Relaxed structures from a DFT study of interstitial H near the interface of amorphous HfO2 on amorphous SiO2

They can include metastable forms and reference structures, such as a clean host or a free molecule. Learned potentials proposed many of the starting structures, and made any amorphous part.

A periodic cell (HHf80O300Si70, charge +2, net moment 1 μB), relaxed in HSE06:
451
Lattice="11 11 0 -11 11 0 0 0 24.3671" pbc="T T T"
Hf -2.98 7.35 0.139
O -3.972 14.657 0.1
O 7.012 14.652 0.055
Hf -2.966 18.336 0.113
Hf -7.762 10.706 0.244
Hf 3.351 10.784 0.197
Si -3.014 13.336 0.171
Si 8.012 13.375 0.169
O 0.788 19.612 0.429
O 1.217 14.259 0.542
O 1.175 3.287 0.62
O 0.832 8.777 0.597
Hf -6.679 7.58 0.865
Hf 4.352 7.611 0.891
O -3.985 12.211 0.904
O 7.086 12.248 0.944
O -1.681 2.831 1.065
Hf -0.444 4.666 1.116
O -1.698 13.769 1.059
Hf -0.405 15.604 1.103
O -4.778 8.004 1.23
O 6.269 8.039 1.225
Hf -0.232 21.197 1.181
O -9.491 11.239 1.294
O 1.706 11.28 1.284
O -1.995 8.669 1.427
Hf -0.133 10.462 1.405
O -2.273 16.768 1.382
O -1.953 19.698 1.385
O -2.282 5.795 1.478
Hf -3.723 10.048 1.496
Hf 7.295 10.095 1.466
O 4.027 11.926 1.848
O -7.624 9.24 1.856
O 3.475 9.284 1.882
O -7.078 11.817 1.888
O -1.992 11.114 1.99
O 9.141 11.157 1.965
Hf 2.264 13.127 2.048
Hf -8.784 13.07 2.074
O 0.636 5.897 2.3
O 0.627 16.857 2.279
O -6.833 14.3 2.394
O 3.431 6.705 2.453
O 4.183 14.403 2.523
O 3.454 17.686 2.455
Hf -5.352 12.881 2.636
Hf 5.682 12.986 2.68
O -5.177 10.757 2.915
O 5.862 10.83 2.902
O 0.151 12.334 2.869
O -3.646 13.945 2.931
O 0.227 20.067 2.921
O 0.282 1.71 3.042
O 0.219 9.159 3.003
O 7.435 14.012 2.984
Hf -1.717 1.899 3.081
Hf -1.757 12.857 3.097
Hf -3.148 15.903 3.059
O -1.129 4.134 3.243
Hf -3.067 4.976 3.239
Hf 1.691 7.712 3.217
O -1.221 15.111 3.186
Hf 1.647 18.585 3.213
O -3.441 9.131 3.344
O 7.609 9.225 3.297
Hf -1.634 8.306 3.433
O 1.47 14.434 3.384
Hf -1.634 19.298 3.433
O 1.856 3.672 3.535
Hf 3.916 4.969 3.515
Hf -7.294 10.407 3.5
Hf 3.745 10.497 3.477
O -5.09 16.459 3.489
O -4.978 5.506 3.663
Hf 4.042 16.108 3.679
O -8.474 11.961 3.932
O 2.567 12.05 3.901
O -2.728 17.657 4.133
Hf 0.393 5.09 4.268
O -2.569 6.666 4.321
Hf 0.359 15.966 4.296
O -0.006 7.157 4.441
O -2.813 11.575 4.381
O 8.255 11.615 4.353
O -0.101 18.085 4.43
O -8.24 8.73 4.458
O 2.781 8.815 4.469
O 2.253 6.03 4.618
O -5.682 12.68 4.585
O 5.405 12.724 4.612
O 2.187 16.958 4.56
Hf 6.688 10.199 4.814
Hf -4.325 10.097 4.863
Hf 1.091 1.851 5.016
Hf 1.134 12.979 4.99
O -0.997 13.321 5.139
O -0.974 2.314 5.229
O -6.316 10.158 5.21
O 4.696 10.256 5.202
O 3.878 14.891 5.307
O -6.956 14.99 5.314
O -3.403 15.432 5.313
O -3.275 4.455 5.44
O 6.19 8.285 5.39
O -1.653 9.088 5.351
Hf -4.395 17.324 5.429
O -1.704 20.026 5.352
O -4.837 8.166 5.471
O 4.574 6.407 5.63
O 4.488 17.292 5.559
O 1.372 3.873 5.686
Hf -4.437 6.228 5.717
O 0.321 11.167 5.691
O -10.699 11.119 5.753
O 1.264 14.884 5.797
O -0.863 16.268 5.978
O -0.679 5.309 6.064
Hf -6.878 8.363 6.129
Hf -1.758 11.321 6.081
Hf 9.204 11.373 6.118
Hf 4.189 8.475 6.173
Hf -1.098 7.324 6.266
Hf -6.515 13.212 6.309
Hf 4.466 13.22 6.321
Hf -1.153 18.264 6.266
Hf 2.989 5.309 6.478
Hf -2.009 14.627 6.482
Hf -1.855 3.642 6.596
O -8.53 12.709 6.613
O 2.447 12.668 6.606
Hf 2.739 16.153 6.563
O -3.66 10.616 6.706
O 7.305 10.724 6.672
O -2.897 6.776 7.047
O -3.031 17.71 6.987
O -2.603 12.817 7.132
O 0.472 19.009 7.138
O 0.538 8.004 7.225
Hf 0.897 10.066 7.216
O 8.41 12.876 7.184
O 2.856 9.787 7.313
O -8.247 9.749 7.359
O 3.153 18.023 7.432
Hf 0.79 21.032 7.354
O 3.168 7.096 7.475
O -6.09 11.583 7.509
O 4.92 11.604 7.53
O -5.036 13.875 7.569
O 5.922 13.923 7.58
O -1.124 10.303 7.77
O 9.768 10.349 7.807
O 0.072 3.174 7.903
O 3.459 3.778 7.924
O -5.935 8.764 7.885
O 5.129 8.76 7.943
O 3.427 14.706 7.922
O -5.151 5.8 8.038
O 0.038 14.011 8.025
O 1.246 16.513 7.997
O 1.448 5.425 8.124
Hf -4.19 11.939 8.213
Hf 6.782 12.037 8.237
O 5.696 5.753 8.33
O -2.18 15.287 8.377
Hf 1.852 2.268 8.505
O -2.204 4.242 8.518
Hf 1.845 13.248 8.506
H 2.142 5.05 8.7
O 0.975 11.412 8.698
O -10.151 11.546 8.712
Hf 1.703 18.395 8.803
Hf -3.226 6.057 8.942
Hf -6.956 10.359 8.931
Hf -3.241 17.023 8.933
Hf 1.768 7.456 8.975
Hf 4.068 10.421 8.966
O -1.212 6.496 9.203
Hf -5.812 14.921 9.201
Hf 5.099 15.031 9.225
Hf -0.188 15.625 9.179
O -1.235 17.524 9.185
Hf -0.262 4.615 9.317
Hf -6.097 7.397 9.339
Hf 4.888 7.406 9.382
O -7.64 12.328 9.483
O 3.374 12.329 9.529
O 0.443 19.968 9.515
O -4.896 10.44 9.56
O 6.128 10.497 9.589
O -2.547 12.069 9.628
O -7.803 8.517 9.656
O 3.196 8.651 9.667
O 0.454 8.905 9.686
Hf -0.848 10.778 9.74
O 8.446 12.189 9.674
O -4.065 7.625 9.788
O 6.936 7.607 9.819
Hf 10.055 10.877 9.775
O 3.782 16.819 9.895
O 3.405 6.086 9.985
O 5.983 13.248 10.041
O -5.01 13.167 10.054
O -4.15 4.671 10.188
O -4.042 15.549 10.167
O 1.368 3.525 10.27
O 1.4 14.571 10.262
O 0.913 6.179 10.508
O 1.056 17.29 10.472
O 9.065 9.307 10.638
Hf -2.986 13.842 10.598
Hf 7.924 13.95 10.619
O -1.93 9.276 10.664
O -1.164 14.718 10.845
Hf -0.603 18.697 10.844
O -1.161 3.691 10.908
Hf -0.646 7.635 10.914
O -6.998 14.742 10.939
Hf -3.938 9.374 10.988
Hf 7.056 9.374 10.999
O 4.003 14.682 11.011
O -0.159 11.965 11.101
O -0.154 0.899 11.212
O -5.876 8.379 11.271
O 5.118 8.37 11.304
O -7.087 10.641 11.258
O 3.944 10.64 11.291
Hf -6.805 12.725 11.39
Hf 4.181 12.714 11.441
Hf 2.544 5.096 11.528
Hf 2.592 16.094 11.452
O -2.11 6.591 11.841
Hf 0.285 2.616 11.945
Hf 0.279 13.672 11.877
O -2.033 17.68 11.855
Si -6.814 9.347 12.197
Si 4.186 9.349 12.229
O -3.691 10.905 12.159
O 7.34 10.905 12.174
O 2.361 12.922 12.362
O -8.609 12.982 12.369
O -3.125 13.421 12.464
O 7.863 13.446 12.47
O 0.344 18.946 12.519
O 0.355 7.746 12.577
O -3.75 8.2 12.95
O -5.569 12.611 12.891
O 5.449 12.598 12.92
O 1.05 15.401 12.938
O 0.976 4.377 13.026
O 3.483 5.937 13.038
O 7.25 8.223 12.968
O -8.066 8.725 13.001
O 2.896 8.749 12.984
O 3.492 16.907 13.014
Si -4.016 12.195 13.062
Si 7.005 12.197 13.075
Si -2.659 7.001 13.283
Si -2.601 18.079 13.29
O -5.785 9.752 13.413
O 5.215 9.754 13.444
O 0.364 1.938 13.824
Si 1.79 12.443 13.845
O 0.293 12.998 13.76
O 1.801 10.863 13.916
Si -9.105 12.47 13.875
O -8.955 10.9 13.959
O -3.338 5.795 14.097
Si 0.027 7.555 14.136
Si -4.832 8.667 14.131
O -3.281 16.885 14.124
Si 0.063 18.664 14.074
Si 6.187 8.694 14.168
O -1.325 15.227 14.211
O -1.581 7.727 14.251
Si 2.213 9.387 14.33
O -1.54 18.823 14.261
O -1.368 4.166 14.413
Si 4.331 6.08 14.403
O -5.627 7.303 14.378
Si -8.685 9.387 14.363
Si 0.266 15.627 14.395
Si 4.333 17.039 14.383
Si 0.229 4.562 14.516
O 5.369 7.345 14.459
O -3.597 11.911 14.588
O 7.446 11.921 14.6
O 5.039 15.594 14.631
O -5.913 15.657 14.601
O 0.465 17.209 14.603
O 0.415 6.138 14.765
O 0.901 8.658 14.901
O 2.765 13.082 14.931
O -8.146 13.169 14.936
O 0.951 19.726 14.887
Si -2.569 15.799 15.102
Si -2.662 4.795 15.191
O -3.937 9.368 15.275
O 7.114 9.396 15.289
O 3.296 9.397 15.51
O -7.637 9.326 15.585
Si 7.773 10.847 15.739
O -3.744 14.85 15.713
O 3.464 6.306 15.767
Si -3.377 10.844 15.756
O 7.185 14.809 15.784
O 0.722 14.946 15.783
O 3.534 17.334 15.776
O 0.741 3.869 15.879
Si 5.564 14.874 15.995
Si -5.353 14.957 15.956
O 9.351 10.928 16.139
O -1.845 10.924 16.289
O 4.908 13.415 16.289
O -5.974 13.495 16.26
O -2.069 5.652 16.424
Si -7.505 13.018 16.411
Si 3.351 12.985 16.432
O -1.838 16.474 16.369
O 0.243 12.507 16.808
O 0.44 1.4 16.874
Si 3.392 9.969 17.01
O -4.276 11.24 17.028
O -7.714 11.532 16.964
O 3.028 11.529 17.026
Si -7.62 9.942 17.076
O 7.081 11.241 17.133
Si 0.858 14.005 17.088
Si 0.989 2.923 17.163
Si 4.159 6.188 17.233
O -5.902 15.858 17.206
Si 4.31 17.225 17.204
O 5.016 15.759 17.252
O 2.592 2.932 17.396
O -5.411 7.208 17.364
O 4.91 9.93 17.43
Si 10.102 11.632 17.404
O 2.454 13.956 17.366
Si -1.023 11.711 17.451
O 5.184 7.39 17.573
O -6.229 9.646 17.78
Si -2.12 16.751 17.925
Si -2.011 5.754 18.026
O 2.513 9.055 17.994
O -8.679 9.175 18.022
O -3.479 17.543 18.057
O -1.742 1.781 18.201
Si -4.85 10.312 18.195
Si 6.23 10.366 18.162
O -1.898 12.854 18.223
O 3.025 6.406 18.37
O 0.107 14.53 18.432
O 3.26 17.642 18.354
O 0.275 3.407 18.536
O -0.667 6.52 18.482
O -3.911 9.039 18.526
O 10.393 10.514 18.541
O -0.911 17.629 18.492
O -3.218 6.568 18.637
Si -4.469 7.522 18.639
Si 6.4 7.492 18.628
O 6.964 9.003 18.632
O -0.601 10.664 18.615
O -2.173 4.293 18.667
O -2.335 15.385 18.748
Si -1.23 3.066 19.048
Si -1.357 14.151 19.04
Si 2.652 7.846 19.061
Si 2.591 18.949 19.06
O -5.049 11.214 19.499
O 5.958 11.26 19.461
O 1.201 18.502 19.661
O 1.26 7.679 19.796
Si -0.275 7.256 19.862
Si -0.349 18.228 19.865
O -5.207 7.228 20.043
O 5.974 7.025 20.126
Si -1.103 10.221 20.093
Si 9.914 10.211 20.059
O 3.737 8.309 20.187
O -1.114 8.612 20.16
O -7.478 8.452 20.305
O -1.079 19.616 20.274
O -2.584 10.77 20.419
O 8.436 10.779 20.37
Si 7.017 11.491 20.642
O -1.332 2.855 20.664
Si -3.999 11.49 20.675
O -1.374 13.9 20.655
O -3.832 13.079 20.793
O 7.194 13.074 20.807
O -0.498 6.212 21.089
Si 4.775 7.485 21.116
Si -6.351 7.602 21.104
O 10.944 10.95 21.081
O -0.567 17.143 21.056
O -0.112 10.872 21.203
Si -2.645 2.842 21.614
Si -2.681 13.848 21.615
O 3.953 6.233 21.724
O 3.914 17.285 21.686
O -3.195 4.308 21.998
O -4.669 10.947 22.029
O 6.349 10.905 21.979
O -3.236 15.306 22.02
O 5.433 8.433 22.282
O -5.621 8.479 22.278
O 1.029 18.48 22.498
O 0.978 1.863 22.631
Si -0.344 6.617 22.646
Si -10.572 11.324 22.563
Si 0.434 11.34 22.636
O 1.001 12.873 22.57
O 5.195 15.223 22.636
Si -0.338 17.546 22.608
O 1.016 7.55 22.656
O 2.593 15.112 22.748
O -5.827 15.176 22.727
O 2.576 4.096 22.829
Si 3.872 16.14 22.839
Si 3.865 5.117 22.907
O -9.278 10.266 22.91
Si -4.906 9.729 23.019
Si 6.159 9.699 22.994
O 1.745 10.304 22.964
O -2.48 13.037 23.026
O 8.564 13.051 23.037
Si -4.322 4.607 23.132
O -1.603 7.457 23.141
O -1.572 18.407 23.135
Si -4.338 15.595 23.176
Si 1.601 19.633 23.428
Si 1.979 13.803 23.48
Si 1.933 2.802 23.562
O -4.231 6.127 23.582
Si 1.597 8.712 23.571
O -4.258 17.127 23.596
O -0.224 5.365 23.682
O 10.405 10.948 23.723
O -0.186 16.318 23.659
O -7.828 8.592 23.81
O -3.543 9.333 23.812
O 7.531 9.331 23.777
O 3.197 8.635 23.859
O -0.519 11.071 23.884
O 3.115 12.804 24.073
O -7.978 12.786 24.209
O 3.92 5.919 24.301
O -5.814 10.267 24.265
O 5.299 10.265 24.268
O 3.925 16.905 24.256

A periodic cell (HHf80O300Si70, charge +1), relaxed in HSE06:
451
Lattice="11 11 0 -11 11 0 0 0 24.3671" pbc="T T T"
Hf -2.967 7.359 0.076
O -3.969 14.653 0.072
O 7.035 14.665 0.094
Hf -7.625 10.776 0.217
Si 7.984 13.334 0.168
Si -2.954 13.38 0.176
Hf -2.976 18.356 0.152
Hf 3.219 10.74 0.268
O 0.79 8.608 0.41
O 1.158 14.284 0.544
O 1.211 3.272 0.557
O 0.843 19.798 0.624
Hf -6.653 7.594 0.919
Hf 4.32 7.61 0.891
O -3.883 12.238 0.926
O 7.015 12.209 0.904
O -1.69 2.773 1.035
Hf -0.41 4.62 1.089
O -1.652 13.831 1.074
Hf -0.384 15.684 1.13
O -4.728 8.059 1.199
Hf -0.213 10.2 1.161
O -2.27 5.775 1.312
O 6.225 8.018 1.264
O -9.264 11.274 1.331
O 1.491 11.268 1.32
O -1.955 8.703 1.367
O -2.278 16.752 1.397
Hf -0.109 21.481 1.447
Hf 7.28 10.049 1.528
Hf -3.682 10.103 1.46
O -2.026 19.645 1.482
O 3.339 9.248 1.875
O -7.434 9.325 1.854
O 3.909 11.84 1.889
O -6.95 11.933 1.852
O 9.022 11.131 1.993
O -1.81 11.171 1.981
Hf -8.706 13.141 2.048
Hf 2.246 13.188 2.083
O 0.618 5.864 2.28
O 0.557 17.02 2.308
O 4.256 14.285 2.41
O 3.441 6.695 2.466
O -6.825 14.393 2.512
O 3.385 17.739 2.469
Hf 5.669 12.875 2.646
Hf -5.3 12.975 2.659
O 0.166 1.346 2.884
O 0.227 9.056 2.904
O 5.775 10.744 2.894
O -5.104 10.845 2.897
O 7.368 13.95 2.894
Hf -3.195 4.925 2.962
O -3.541 13.975 2.962
O 0.2 20.169 3.047
Hf -1.746 1.889 3.084
O -1.234 4.134 3.148
Hf -1.669 12.908 3.102
O 0.346 12.851 3.107
Hf -3.072 15.942 3.119
Hf 1.648 7.591 3.222
O 1.945 14.925 3.165
O -1.137 15.164 3.238
O -3.373 9.229 3.288
Hf 1.632 18.676 3.259
O 1.489 3.45 3.396
O -5.11 5.496 3.402
Hf -1.631 8.285 3.418
O 7.589 9.248 3.417
Hf -7.247 10.501 3.483
Hf 3.631 10.451 3.507
Hf 3.815 15.956 3.532
O -5.002 16.5 3.523
Hf -1.645 19.331 3.497
Hf 4.03 5.099 3.662
O -8.401 12.079 3.916
O -2.729 6.639 4.049
O 2.579 12.103 3.967
O -2.697 17.686 4.183
Hf 0.342 4.964 4.283
Hf 0.427 16.051 4.305
O -0.095 7.082 4.444
O -8.215 8.841 4.445
O -2.714 11.599 4.363
O 8.199 11.637 4.391
O 2.72 8.747 4.472
O -0.072 18.139 4.513
O 2.187 5.946 4.57
O 5.455 12.624 4.632
O -5.567 12.736 4.597
O 2.203 17.077 4.654
Hf -4.291 10.194 4.812
Hf 6.597 10.245 4.857
Hf 1.144 1.999 4.983
O -0.993 2.382 5.118
Hf 1.113 12.912 5.114
O -3.506 4.422 5.225
O 4.598 10.213 5.215
O -6.281 10.257 5.191
O -0.999 13.306 5.234
O 3.873 3.896 5.309
Hf -4.462 6.318 5.325
O -4.837 8.274 5.333
O 3.969 14.932 5.296
O 6.129 8.285 5.413
O -1.698 9.001 5.35
O -3.358 15.461 5.357
O -1.633 20.053 5.444
O 4.549 6.306 5.534
Hf -4.382 17.351 5.48
O 4.543 17.352 5.601
O -10.674 11.197 5.683
O 1.337 14.861 5.685
O 1.239 3.883 5.831
O 0.33 11.133 5.801
O -0.91 5.247 5.929
O -0.791 16.297 6.038
Hf -6.83 8.429 6.127
Hf 4.111 8.388 6.136
Hf 9.255 11.305 6.077
Hf -1.762 11.372 6.129
Hf -1.156 7.26 6.27
Hf -6.509 13.214 6.287
Hf 4.507 13.217 6.301
Hf -2.123 3.667 6.371
Hf -1.069 18.301 6.377
Hf -1.959 14.662 6.515
Hf 2.731 5.149 6.553
O -8.537 12.692 6.619
Hf 2.832 16.214 6.571
O -3.663 10.683 6.677
O 7.355 10.654 6.704
O 2.513 12.677 6.66
O -3.066 6.672 6.925
O -2.997 17.749 7.002
O 0.462 7.957 7.19
O -8.1 9.818 7.233
Hf -10.047 10.106 7.204
O 8.501 12.828 7.17
O -2.599 12.863 7.176
O 0.57 19.081 7.229
O 2.806 9.774 7.309
O 3.069 7.023 7.373
Hf 0.834 9.983 7.361
O -6.056 11.615 7.506
O 4.958 11.592 7.518
O 3.195 18.065 7.476
O -5.039 13.911 7.554
O 6.029 13.868 7.558
O -1.19 10.338 7.82
O 9.925 10.367 7.802
O 3.462 3.72 7.938
O 5.072 8.711 7.904
O -5.868 8.759 7.896
O 3.497 14.72 7.929
O 1.222 5.403 8.034
O 0.083 14.034 7.983
O 1.302 16.506 7.99
O -0.04 2.862 8.105
Hf 6.853 11.946 8.23
Hf -4.184 11.994 8.223
H -0.788 2.276 8.286
O -2.119 4.33 8.28
O 5.717 5.777 8.292
O -5.34 5.73 8.363
O -2.176 15.276 8.434
Hf 1.874 13.256 8.532
Hf 1.967 2.259 8.551
O -9.934 11.418 8.719
O 0.949 11.449 8.76
Hf -3.287 6.007 8.871
Hf 1.762 7.314 8.911
Hf -6.915 10.39 8.911
Hf 4.058 10.388 8.921
Hf -3.242 17.042 8.927
Hf 1.758 18.345 8.929
O -1.231 17.556 9.101
Hf -0.244 4.709 9.24
O -1.302 6.531 9.207
Hf 5.197 14.887 9.195
Hf -5.812 14.952 9.183
Hf -0.167 15.637 9.174
Hf -6.139 7.413 9.35
Hf 4.888 7.413 9.398
O 3.411 12.328 9.52
O -7.558 12.362 9.508
O 3.185 8.608 9.627
O -7.823 8.672 9.598
O 0.467 8.886 9.563
O 6.128 10.429 9.554
O -4.861 10.465 9.556
O -2.523 12.138 9.652
O 8.51 12.075 9.651
O 0.448 19.88 9.719
O -4.072 7.594 9.792
O 6.936 7.612 9.822
Hf 10.231 10.684 9.779
Hf -0.887 10.859 9.779
O 3.426 6.074 9.95
O -4.975 13.202 10.04
O 3.389 17.145 10.02
O -3.989 4.502 10.119
O 6.014 13.14 10.072
O -4.065 15.598 10.183
O 1.399 3.543 10.253
O 1.406 14.53 10.29
O 0.878 6.182 10.509
O 0.878 17.142 10.487
O -1.929 9.314 10.648
Hf -2.971 13.914 10.596
O 9.069 9.255 10.692
Hf 7.983 13.786 10.665
O -1.171 3.656 10.82
Hf -0.642 7.688 10.869
O -1.133 14.736 10.857
O -6.963 14.75 10.939
O 4.036 14.753 10.939
Hf -0.651 18.58 10.89
Hf -3.941 9.358 10.97
Hf 7.068 9.369 10.995
O -0.108 0.916 11.118
O -0.167 11.949 11.204
O -5.891 8.4 11.274
O 5.115 8.385 11.31
O -7.037 10.688 11.284
O 3.937 10.657 11.305
Hf 4.182 12.735 11.428
Hf -6.75 12.752 11.427
Hf 2.55 5.075 11.473
Hf 2.539 16.099 11.482
O -2.136 17.577 11.832
Hf 0.292 2.639 11.863
O -2.056 6.656 11.887
Hf 0.277 13.676 11.924
Si -6.816 9.379 12.203
Si 4.191 9.365 12.238
O -3.695 10.891 12.157
O 7.289 10.913 12.167
O -8.585 12.986 12.346
O 2.386 12.989 12.39
O 0.343 7.922 12.534
O -3.057 13.411 12.451
O 7.869 13.414 12.541
O 0.361 18.691 12.552
O 1.003 4.385 12.942
O -8.11 8.761 12.941
O 5.422 12.618 12.933
O -5.505 12.654 12.917
O 3.465 5.875 13.043
O -3.769 8.217 12.966
O 7.242 8.204 12.964
O 2.93 8.738 13.024
O 0.959 15.409 13.035
O 3.466 16.922 13.033
Si -3.959 12.197 13.056
Si 6.966 12.178 13.104
Si -2.625 7.075 13.311
Si -2.665 18.001 13.275
O -5.807 9.761 13.444
O 5.215 9.754 13.464
O 0.335 1.965 13.747
Si -9.143 12.483 13.829
O 0.334 12.98 13.815
O -9.047 10.909 13.92
O 1.938 10.889 13.948
Si 1.845 12.468 13.877
Si 0.046 7.644 14.086
O -3.353 16.811 14.109
Si 0.031 18.564 14.112
O -1.354 4.193 14.227
O -3.298 5.882 14.153
Si -4.836 8.693 14.158
Si 6.165 8.652 14.155
O -1.578 18.73 14.228
O -1.556 7.826 14.272
Si -8.763 9.395 14.3
Si 0.233 4.603 14.404
Si 4.319 6.027 14.401
O -5.651 7.342 14.449
O 5.356 7.292 14.382
Si 2.277 9.396 14.372
O -1.371 15.21 14.442
Si 4.312 17.072 14.391
Si 0.23 15.594 14.524
O 0.427 6.184 14.62
O -3.532 11.911 14.582
O 7.392 11.869 14.622
O 5.077 15.653 14.602
O -5.965 15.588 14.655
O 0.426 17.171 14.796
O 0.878 19.725 14.829
O 0.943 8.689 14.911
O -8.205 13.172 14.916
O 2.826 13.109 14.96
Si -2.59 4.783 15.115
Si -2.67 15.827 15.211
O 7.062 9.33 15.314
O -3.902 9.392 15.28
O -7.707 9.321 15.507
O 3.33 9.377 15.592
O -3.763 3.835 15.726
Si -3.225 10.837 15.725
O 0.705 3.921 15.787
O 3.535 6.334 15.801
Si 7.62 10.807 15.79
O -3.811 14.824 15.805
O 3.454 17.297 15.764
O 0.745 14.891 15.883
Si -5.431 14.872 16.017
Si 5.628 14.953 15.958
O -1.648 10.919 16.134
O 9.154 10.89 16.319
O -6.08 13.408 16.314
O 5.009 13.49 16.259
O -1.85 5.454 16.378
Si -7.644 12.992 16.419
Si 3.482 13.008 16.428
O -2.104 16.706 16.442
O 0.235 1.487 16.818
O -7.991 11.511 16.933
O 0.435 12.412 16.859
Si -7.617 9.955 16.983
O 3.297 11.541 17.039
Si 0.85 2.985 17.095
Si 3.375 9.949 17.096
O -3.923 11.242 17.111
O 6.727 11.221 17.061
Si 4.318 6.219 17.226
Si 0.986 13.934 17.157
O 5.087 15.856 17.21
Si 4.153 17.192 17.226
O -5.993 15.745 17.276
O 2.446 2.93 17.378
O 5.614 7.18 17.382
O -6.105 9.947 17.427
Si -0.894 11.632 17.393
O 2.587 13.944 17.397
Si 9.97 11.698 17.47
O -5.813 7.391 17.558
O 4.775 9.615 17.772
Si -2.123 5.744 17.931
O -8.496 9.07 17.994
O 2.322 9.176 18.043
Si -2.014 16.763 18.044
O -3.472 6.554 18.066
Si -4.776 10.378 18.147
Si 6.142 10.289 18.219
O -1.737 12.772 18.205
O 9.089 12.851 18.22
O 0.1 3.516 18.436
O 3.275 6.648 18.375
O 3.024 17.421 18.366
O -0.9 6.612 18.482
O -0.59 10.508 18.521
O 0.275 14.408 18.534
O -0.666 17.521 18.499
Si -4.604 7.499 18.622
O -4.05 9.014 18.624
O 7.087 9.023 18.554
O -2.172 15.285 18.642
Si 6.534 7.505 18.671
O 10.399 10.674 18.651
O -3.209 17.558 18.706
O -2.341 4.382 18.76
Si -1.366 3.143 19.043
Si -1.229 14.065 19.044
Si 2.597 7.951 19.079
Si 2.65 18.859 19.06
O -5.032 11.291 19.436
O 5.932 11.182 19.528
O 1.201 7.499 19.66
O 1.26 18.691 19.798
Si -0.348 7.222 19.854
Si -0.273 18.263 19.878
Si -1.079 10.206 20.036
O -5.032 7.032 20.117
O 5.777 7.218 20.062
Si 9.893 10.226 20.127
O -7.262 8.321 20.182
O -1.091 8.609 20.245
O -1.114 19.616 20.179
O 3.518 8.455 20.329
O -2.553 10.79 20.333
O 8.407 10.767 20.443
Si -3.967 11.508 20.615
O -1.381 2.883 20.654
Si 6.988 11.483 20.695
O -1.327 13.876 20.662
O -3.788 13.089 20.797
O 7.157 13.074 20.783
O -0.562 6.141 21.047
Si -6.224 7.498 21.114
Si 4.647 7.607 21.131
O -0.048 10.929 21.062
O -0.488 17.222 21.106
O -0.118 21.873 21.241
Si -2.692 2.838 21.611
Si -2.638 13.859 21.618
O 3.915 6.292 21.717
O 3.957 17.247 21.727
O -4.631 10.913 21.945
O -3.235 4.301 22.011
O -3.199 15.319 22.008
O 6.325 10.963 22.06
O -5.56 8.455 22.265
O 5.39 8.491 22.288
O 1.042 7.49 22.478
Si 0.436 11.317 22.541
O 1.015 1.882 22.581
Si -0.324 6.556 22.596
O 0.995 12.852 22.575
Si -10.554 11.35 22.666
O -5.803 15.226 22.67
O 5.178 15.181 22.715
Si -0.337 17.639 22.663
O 1.01 18.587 22.663
O 2.6 4.123 22.774
O 2.585 15.093 22.789
Si 3.879 5.15 22.875
O 1.729 10.267 22.901
Si 3.866 16.119 22.9
Si -4.832 9.723 22.973
Si 6.088 9.74 23.049
O -9.239 10.317 22.988
O 8.504 13.024 23.018
O -2.418 13.068 23.035
O -1.561 7.421 23.109
Si -4.335 4.599 23.167
Si -4.315 15.615 23.155
O -1.603 18.472 23.15
Si 1.617 8.636 23.418
Si 1.981 2.817 23.503
Si 1.935 13.796 23.516
O -0.166 5.33 23.643
O -4.256 6.135 23.571
O -4.237 17.137 23.596
Si 1.606 19.725 23.597
O -0.59 10.954 23.702
O -0.189 16.394 23.693
O 3.18 8.595 23.815
O 7.455 9.345 23.835
O -3.46 9.351 23.756
O -7.795 8.626 23.875
O 10.505 11.092 23.921
O -7.893 12.825 24.12
O -5.687 10.318 24.227
O 3.03 12.791 24.172
O 3.933 5.92 24.287
O 5.168 10.26 24.288
O 3.916 16.907 24.302
